RPBE//rev-vdW-DF2 gives the reaction Ir(MeCp)(cod)* → Ir(cyclo[CCH2CH2CHCHCH2CH2CH])(MeCp)* + H* on Ir(111) precovered with 3.7 N per nm² (1.61 nm² cell, cod: 1,5-cyclooctadiene) (remark: an adsorbate's ring lies on the surface, and has nearly left its metal) a reverse activation barrier from the separately adsorbed products of 1.20 eV.
PBEsol predicts that the band of the Si-O stretch of OH bonded to Si (mixed with the bend of OH bonded to Si; motion of the slab's own bonds; the higher in wavenumber of 2 such; 5 modes per cell) at the reacting site after the step O-MoOCl3* + H → O-MoOCl2* + HCl (earlier: MoOCl4 binds at O-H and loses Cl as HCl) on α-cristobalite SiO2(101) with 4.9 single silanols per nm² (1.6 nm² cell) (remark: not checked against measurements; the product may have lower forms) has an infrared intensity (per cell, field normal to the surface) of 9.5 km/mol.
r²SCAN gives Mo substituting for Si at the coincidence interface of Si-terminated CoSi2(111) with Ru(0001) (substituting on the most open Si site, one solute atom per 0.86 nm², matched at 7:13 surface cells, rotated by 5.2°, Ru strained by 2% and 2%) (remark: not checked against measurements; an idealized interface, with no sites tried inside the Ru) a segregation energy from a substitutional site in bulk CoSi2 (negative if bound) of 0.02 eV.
harmonic transition-state theory on r2SCAN+rVV10//rev-vdW-DF2 predicts that the surface reaction HCOOH(ads) + F(ads) → HCOO(ads) + HF(ads) on Ru(0001) bearing 11.8 preadsorbed F per nm² (in-plane cell area 1.02 nm²) (remark: the same calculation in rev-vdW-DF2 missed its lab check on clean surfaces' barriers; only an estimate, as no saddle converged) has a log10 of the forward rate constant in s⁻¹ (200 °C, per site at unit coverages) of 4.9, a log10 of the forward rate constant in s⁻¹ (300 °C, per site at unit coverages) of 6.2 and a log10 of the forward rate constant in s⁻¹ (400 °C, per site at unit coverages) of 7.2.
r2SCAN+rVV10 predicts that the polar Pca2₁ phase of Hf0.25Zr0.75O2 with 3.12 cat.% Sr and compensating vacancies on 1.56% of O sites (unstressed, one Zr24Hf7SrO63 SQS, uniform polarization inversion, polar → tetragonal → reversed polar) (remark: this method missed its lab check; real films switch at far lower fields) has an intrinsic coercive field from the path's steepest slope (forward) of 9.8 MV/cm and an intrinsic coercive field from the path's steepest slope (backward) of 5.9 MV/cm.
r2SCAN on r2SCAN+rVV10 geometries predicts that one triplet O2 molecule in amorphous SiOₓ with x = 1.75 (modelled as Si40O70) (remark: not checked against measurements; the glass is a bond-switching model; the search can miss sites where the gas takes an electron or reacts) has a solution energy at the lowest site (from the free gas, negative if bound, median over 5 cells) of -0.11 eV.
r2SCAN+rVV10 gives the etch step *GaBr + HBr(g) → *GaBr-Br + H (on 1 Sb), where Br is shared with Ga (HBr splitting its H-Br bond; once the site has reacted with 1 HBr) on bare GaSb(110) (1.58 nm² cell) a zero-point correction to the reaction energy (from the separated reactants to the product) of 0.03 eV.
HSE06 on r2SCAN geometries gives a Zn atom (bonded to 4 O at 1.90 to 2.09 Å) in a-GaZnO (Ga:Zn = 1:2) (quenched structure 3, no defects) (remark: such values missed their lab check; a learned potential made the glass) a quadrupole coupling C_Q of ⁶⁷Zn of 19.1 MHz.
DD-PBE0 on HSE06 geometries predicts that O-site Se in monoclinic Ga2O3 (charge +1, spin 1/2, on the O site with 3 Ga at a mean 1.91 Å, about C1 symmetry, nucleus: Ga with 4 O at 1.82 to 1.88 Å, 2.99 Å from the atom with the most spin) (remark: this charge is never the stable one; the isotropic part lacks core polarization) has an isotropic ⁶⁹Ga hyperfine coupling a of -34.4 MHz and an axial ⁶⁹Ga hyperfine coupling b (A∥ = a + 2b) of -0.83 MHz.
one-shot HSE06 on r2SCAN+rVV10 orbitals and geometries gives a freestanding (100)-oriented cubic Fm-3m ZrO2 thin film with a thickness of 6 cation layers (double-sided H2O adsorption, 1 per side per 26 Å² cell) (remark: not checked against measurements; the film left that phase as it relaxed, and what it became depends on the search; sensitive to the arrangement of H; the k-mesh can miss a band edge) an ionisation energy (mean of both faces) of 7.61 eV, an electron affinity (mean of both faces) of 2.11 eV and a computed band gap (counting any surface states) of 5.5 eV.
LDA predicts that rutile-structured TiO2 with Ti-site co-substitution of 1 La and 1 V per 16-f.u. supercell (stress-free P1 phase, most stable arrangement tested, ideal rutile frame with a ≤ b, single-domain state at fixed strain and 0 K) (remark: the same calculation in r2SCAN+rVV10 missed its lab check; the rutile cell is partly reconstructed; the rutile cell can't hold a distortion that may lower it; the cell is polar, so this may be a frozen ferroelectric's response; undoped rutile TiO2 comes out much too soft) has a mean static permittivity of 146, a static permittivity along a of 105, a static permittivity along b of 103 and a static permittivity along c of 229.
PBE0-D3(BJ)//ωB97X-D3(BJ) predicts that the reactant complex of the gas-phase abstraction TaH3Cp2 + Br → TaH2Cp2 + HBr (doublet) (remark: not checked against measurements; strong spin-orbit coupling is left out) has an enthalpy at 298 K relative to the separated reactants of 3.8 kJ/mol.